Computed values

HSE06 predicts that the (001) surface of TlMnCl3 (space group Pnma) (14.4 Å film) has a computed band gap of 3.62 eV.
r2SCAN gives a neutral O vacancy in Ag2PdO2 (space group C2/m) (35-atom cell, from the pure elements) an energy of formation of 1.71 eV.